Calculated properties

Ti₁₆Ru₁₅Sb (space group Fm-3m); r²SCAN; modulus of rigidity (G) 109 GPa; E-modulus 281 GPa
Sr₅NiPd₂Zn₂ (space group Cmcm); r²SCAN; modulus of rigidity (G) 17 GPa; E-modulus 43 GPa